Simulation summary

We ran DFT (PBEsol) on NbRu2Al (P4/mmm) and found that its DOS near E$_F$ (about ±0.2 eV) is 0.316 states/eV per atom and its Fermi velocity averaged over the Fermi surface is 4.479 10⁵ m/s.

We ran PET-MAD-S 1.6 (machine-learned potential) on SrCaIn2Al2Te8 (P422) and found that its Hill shear modulus is 14.43 GPa, its Hill Young's modulus E$_H$ is 36.53 GPa, its elastic stiffness c11 is 38.29 GPa, its elastic stiffness c12 is 21.49 GPa, its elastic stiffness c13 is 13.50 GPa and its elastic stiffness c33 is 62.13 GPa.

We ran MS-PBEl on AuCoO2 (P63/mmc) (-0.75% uniaxial strain along [0001]) and found that its volume is 11.0 A^3/atom.

We ran DFT (PBEsol) on FeCoSi (P3m1, trigonal) and found that its net magnetic moment μ is 0.94 μB/atom.